Relaxed structures from a DFT study of Mo(C6H6)2 adsorbed on Si(100)-(2×1), with one OH and one H on each dimer, and every OH on the same side of the row

They can include metastable forms and reference structures, such as a clean host or a free molecule. Learned potentials proposed many of the starting structures, and made any amorphous part.

A slab (C12H36MoO4Si56), relaxed in r2SCAN+rVV10 with the first 32 atoms held:
109
Lattice="10.8715 0 0 0 10.8715 0 0 0 32" pbc="T T F"
H 0.806 0.806 5.006
H 6.239 0.804 5
H 1.912 1.912 5.006
H 7.35 1.914 5
H 3.524 3.524 5.006
H 8.957 3.522 5
H 4.63 4.63 5.006
H 10.068 4.632 5
H 0.804 6.239 5
H 6.242 6.242 5.006
H 7.348 7.348 5.006
H 1.914 7.35 5
H 3.522 8.957 5
H 8.959 8.959 5.006
H 4.632 10.068 5
H 10.066 10.066 5.006
Si 0 0 5.928
Si 5.436 0 5.928
Si 2.718 2.718 5.928
Si 8.154 2.718 5.928
Si 0 5.436 5.928
Si 5.436 5.436 5.928
Si 2.718 8.154 5.928
Si 8.154 8.154 5.928
Si 4.077 1.359 7.287
Si 9.513 1.359 7.287
Si 1.359 4.077 7.287
Si 6.795 4.077 7.287
Si 4.077 6.795 7.287
Si 9.513 6.795 7.287
Si 1.359 9.513 7.287
Si 6.795 9.513 7.287
Si 8.128 0.021 8.644
Si 5.45 2.69 8.643
Si 10.851 2.743 8.644
Si 8.181 5.422 8.643
Si 2.693 5.457 8.644
Si 0.015 8.125 8.642
Si 5.415 8.179 8.645
Si 2.747 10.856 8.643
Si 1.371 1.371 9.921
Si 4.063 4.065 9.923
Si 6.807 6.809 9.924
Si 9.497 9.496 9.92
Si 6.784 1.352 10.08
Si 9.518 4.086 10.079
Si 1.349 6.787 10.079
Si 4.083 9.52 10.081
Si 5.466 5.405 11.202
Si 0.03 10.835 11.194
Si 2.706 2.728 11.283
Si 8.139 8.167 11.286
Si 8.155 2.716 11.45
Si 0.001 5.433 11.502
Si 2.719 8.149 11.453
Si 5.441 10.865 11.505
Si 9.595 1.258 12.622
Si 4.17 6.708 12.637
Si 4.006 1.427 12.746
Si 6.738 4.138 12.719
Si 9.44 6.865 12.748
Si 1.295 9.566 12.715
Si 1.415 4.016 12.804
Si 6.854 9.453 12.812
Si 2.204 0.49 13.934
Si 0.448 2.162 13.928
Si 4.942 3.227 13.938
Si 3.264 4.979 13.94
Si 7.636 5.938 13.943
Si 10.368 8.669 13.943
Si 5.891 7.62 13.96
Si 8.688 10.416 13.958
H 2.552 0.106 15.338
H 5.324 2.878 15.343
H 7.985 5.555 15.345
H 10.755 8.319 15.344
O 10.616 2.378 15.422
O 3.034 5.659 15.444
O 8.366 0.117 15.481
O 5.331 7.953 15.486
H 8.944 0.849 15.735
H 10.852 5.42 15.698
H 4.603 7.378 15.756
H 0.231 2.856 16.124
H 2.545 5.16 16.128
H 2.846 2.561 16.226
C 10.819 5.428 16.783
H 9.27 3.916 16.91
H 1.463 6.967 16.981
C 2.643 2.732 17.279
H 1.1 1.209 17.395
H 4.15 4.281 17.484
C 9.918 4.579 17.469
C 0.785 6.31 17.509
C 1.66 1.959 17.942
C 3.39 3.701 17.992
Mo 1.159 4.179 18.315
C 9.861 4.603 18.881
C 0.726 6.334 18.921
C 1.422 2.154 19.322
C 3.152 3.895 19.373
H 9.181 3.943 19.406
H 1.376 6.998 19.478
C 10.701 5.481 19.608
H 0.662 1.572 19.828
H 3.714 4.643 19.919
C 2.171 3.119 20.038
H 10.669 5.488 20.691
H 1.978 3.281 21.092

A slab (H24O4Si56), relaxed in r2SCAN+rVV10 with the first 32 atoms held:
84
Lattice="10.8715 0 0 0 10.8715 0 0 0 28" pbc="T T F"
H 0.806 0.806 5.006
H 6.239 0.804 5
H 1.912 1.912 5.006
H 7.35 1.914 5
H 3.524 3.524 5.006
H 8.957 3.522 5
H 4.63 4.63 5.006
H 10.068 4.632 5
H 0.804 6.239 5
H 6.242 6.242 5.006
H 7.348 7.348 5.006
H 1.914 7.35 5
H 3.522 8.957 5
H 8.959 8.959 5.006
H 4.632 10.068 5
H 10.066 10.066 5.006
Si 0 0 5.928
Si 5.436 0 5.928
Si 2.718 2.718 5.928
Si 8.154 2.718 5.928
Si 0 5.436 5.928
Si 5.436 5.436 5.928
Si 2.718 8.154 5.928
Si 8.154 8.154 5.928
Si 4.077 1.359 7.287
Si 9.513 1.359 7.287
Si 1.359 4.077 7.287
Si 6.795 4.077 7.287
Si 4.077 6.795 7.287
Si 9.513 6.795 7.287
Si 1.359 9.513 7.287
Si 6.795 9.513 7.287
Si 8.13 0.022 8.644
Si 5.452 2.691 8.644
Si 10.85 2.743 8.644
Si 8.18 5.42 8.643
Si 2.694 5.457 8.644
Si 0.016 8.127 8.644
Si 5.415 8.178 8.643
Si 2.745 10.856 8.644
Si 1.368 1.37 9.923
Si 4.066 4.069 9.923
Si 6.805 6.806 9.922
Si 9.501 9.503 9.923
Si 6.789 1.354 10.079
Si 9.519 4.085 10.079
Si 1.351 6.788 10.079
Si 4.082 9.518 10.079
Si 5.463 5.41 11.21
Si 0.027 10.845 11.21
Si 2.709 2.727 11.274
Si 8.145 8.163 11.274
Si 8.157 2.718 11.456
Si 0.002 5.434 11.499
Si 2.718 8.15 11.456
Si 5.444 10.864 11.496
Si 9.59 1.265 12.651
Si 4.01 1.425 12.733
Si 6.742 4.142 12.722
Si 4.17 6.717 12.651
Si 9.441 6.867 12.741
Si 1.294 9.566 12.723
Si 1.419 4.016 12.795
Si 6.859 9.448 12.792
Si 2.217 0.489 13.933
Si 0.469 2.16 13.93
Si 4.947 3.217 13.932
Si 3.277 4.965 13.93
Si 7.644 5.939 13.948
Si 10.368 8.663 13.947
Si 5.904 7.628 13.961
Si 8.679 10.403 13.96
H 2.566 0.133 15.344
H 5.304 2.87 15.343
H 8.008 5.553 15.345
H 10.753 8.3 15.345
O 8.304 0.07 15.482
O 10.696 2.393 15.462
O 3.046 5.605 15.464
O 5.368 8.006 15.482
H 8.868 0.787 15.793
H 4.648 7.445 15.795
H 0.438 2.607 16.169
H 2.861 4.985 16.174
